Calculations on aqueous [Hf(C2H4NO2)2(OH)2(H2O)] (pentagonal bipyramidal, singlet, ligand bound by 2 amine N and 2 carboxyl O; ligand, in any protonation state: glycinate) with ωB97M-V/SMD//B3LYP-D4 with no outer waters yield a Wiberg bond order between Hf and coordinated water of 0.33.